First-principles data

compound; space group; system; method; result
SrMg6Al2; P4/mmm; -0.75% biaxial strain in the (001) plane; r2SCAN meta-GGA; "unit-cell edge length a 4.578 Å; c-axis lattice parameter 10.33 Å; ρ_calc 2.204 g/cm3; ⟨dNN⟩ 2.929 Å; distance from strontium to the closest atom in its first coordination shell 3.488 Å; largest Sr–ligand distance in the first coordination shell 3.748 Å"
Pb3SeTe2; #164; -; vdW-DF-C09; calculated Eg^dir 0.670 eV